La3 O6 Sc1 in Amm2, No. 38, nitrogen atom occupying an oxygen lattice site (N$_{O}$) (next to 2 Sc), 1 in 18 by PBEsol (remark: doubtful) → computed width of the largest electronic gap close to E$_{F}$ 2.495 eV
Ag2ZnSiTe4 in I-4, Bi substituting for Si, 1 in 5 by DD-r2SCANH → computed width of the largest electronic gap close to E$_{F}$ 0.858 eV, computed energy gap between occupied and unoccupied states 0.655 eV, net spin magnetic moment per cell 1 μ_B, maximum local spin moment 0.159 μ_B